First-principles data

[r2SCAN meta-GGA] single H atom trapped in an O vacancy in low-density amorphous InGaZnO4 (4.75 g cm⁻³), charge +1, with H bonded to Zn at 1.78 Å, In at 1.97 Å, Zn at 1.97 Å, and 2.72 Å from the nearest O (remark: a learned potential made the glass; this method's wavenumbers just missed their lab check): highest harmonic vibrational frequency of H = 1266 cm^-1, q_Bader(H) = -0.47 e